According to harmonic transition-state theory on RPBE//rev-vdW-DF2, CCCHO* dissociation to CCCO* + H* at the (10-15) surface of ruthenium has a log10 k_f(200 °C) in s⁻¹ of 9.8, a log10 k_f(300 °C) in s⁻¹ of 10.5, a log10 k_f(400 °C) in s⁻¹ of 11.0 and a log10 of the reverse rate constant in s⁻¹ at 300 °C, per site at unit coverages of 6.6.
At the r²SCAN level, La2O3 [P-3m1, No. 164] (A-type structure, in tension along [0001], other stresses relaxed) shows a tensile modulus at low strain of 91 GPa.
According to ωB97M-V//ωB97X-D3(BJ), the abstraction Ti(CH3)Cl3(g) + H(g) → Ti(CH3)Cl2(g) + HCl(g) (remark: this method missed its lab check on transition metals' reaction enthalpies) has a 298 K reaction enthalpy of -42.8 kJ mol⁻¹, a ΔG_rxn (100 °C, 1 bar) of -65.3 kJ mol⁻¹, a ΔG_rxn (200 °C, 1 bar) of -70.5 kJ mol⁻¹, a ΔG_rxn (300 °C, 1 bar) of -75.2 kJ mol⁻¹ and a ΔG_rxn (400 °C, 1 bar) of -79.6 kJ mol⁻¹.
At the DD-r²SCAN level, interstitial Ni in 4H-SiC [P63mc] (in its lowest form at each charge) (remark: not checked against measurements) shows a relaxation volume in charge state 0 of 8.2 Å3, a slope of the defect formation energy versus biaxial strain in the (001) plane (tensile positive) for charge state 0 of -220 meV/% and a dE_f/dε (uniaxial stress ∥ [100], tensile ε > 0, q = 0) of -88 meV/%.
At the transition-state theory on ωB97M-V//r²SCAN+rVV10 level, the reaction OH* + ethanedithiol → C2H5S2* + H2O (ethanedithiol = 1,2-ethanedithiol) on a-Al2O3 (7.2 OH/nm²) (at a gas pressure of 10 Pa, in a 1.11 nm² simulation cell) (remark: r2SCAN+rVV10 missed its lab check on sticking probabilities; one patch of a glass that a learned potential made; the slab has a lower form) shows a log10 of the net rate per site in s⁻¹ at 150 °C, ignoring competing reactions of 1.2, a log10 of the net rate per site in s⁻¹ at 250 °C, ignoring competing reactions of 0.5, a log10 of the net rate per site in s⁻¹ at 350 °C, ignoring competing reactions of 0.0 and a log10 of the net rate per site in s⁻¹ at 450 °C, ignoring competing reactions of -0.3.
At the ωB97M-V//r²SCAN+rVV10 with a CCSD(T) cluster correction level, the etch step (*O)2SiF(OH) + HF(g) → (*O)SiF2(OH) + *OH (HF breaking the Si-O back bond) on hydroxylated α-quartz SiO2(0001) with 9.7 geminal silanols per nm² (surface area of 1.44 nm² per cell) (remark: not checked against measurements) shows an energy of adsorption before the reaction step (negative if bound) of -0.46 eV and a ΔE_rxn (separated reactants → product) of -0.03 eV.
According to r²SCAN ΔSCF on r²SCAN+rVV10 geometries, a Ru atom (bonded to 7 C, and to W of the surface) of intact adsorbed tricarbonyl(2,3-dimethylbutadiene)ruthenium on clean W(110) (areal coverage of 0.88 per square nanometer) (remark: not checked against measurements; at best metastable, as a reacted form is lower; less sure for a transition metal in a compound) has a core-level Ru 3d5/2 binding-energy shift (relative to Ru bonded to 7 C in gaseous Ru(dmbd)(CO)3, after adding the adsorbate-free surface's work function) of -1.71 eV, an initial-state part of the Ru 3d5/2 shift (relative to Ru bonded to 7 C in gaseous Ru(dmbd)(CO)3, after adding the adsorbate-free surface's work function) of 0.79 eV and a final-state (screening) part of the Ru 3d5/2 shift (relative to Ru bonded to 7 C in gaseous Ru(dmbd)(CO)3, after adding the adsorbate-free surface's work function) of -2.50 eV.
At the r²SCAN level, a pair of substitutional chlorine (replacing copper) and interstitial nitrogen atoms in Cu [Fm-3m, No. 225] (separated by 3.84 Å, 1 host atom adjacent to both, 6 Cu around N, 108-site supercell) shows a relaxation volume difference ΔΩ_rel (pair minus sum of isolated defects) of 0.4 Å3, a maximum displacement d_max of the host atoms of 0.20 Å, a QTAIM atomic charge q(Cl) of -0.61 e, a shortest Cl-Cu interatomic distance of 2.43 Å, an offset Δr(Cl) from the lattice site of 0.25 Å and a QTAIM atomic charge q(N) of -1.21 e.